| compound | case | functional | remark | absolute difference in E_vac between the top and bottom surfaces [eV] |
|---|---|---|---|---|
| cubic HfO₂ (111) slab model (space group P4̄3m, 5 cation layers, no substrate) | HF uptake: 1 per 44 Å² per face | r2SCAN+rVV10 | not checked against measurements; the film left that phase as it relaxed, and what it became depends on the search; sensitive to the arrangement of H | 0.00 |